Computed values

Crystal; System; Method; Remark; Nitridation energy of the stoichiometric interface (relative to N2 at 0 K, uncorrected) [eV per N added]
(0001)-oriented wurtzite-type AlN between Ru(0001) electrodes at zero bias; 8 cation planes thick, hcp Ru strained to fit the film, abrupt single-domain model, with 2/3 N added for each outermost cation at its top interface, polarized toward the top interface; r2SCAN+rVV10; "not checked against measurements; includes any change in the interface's reconstruction"; -0.96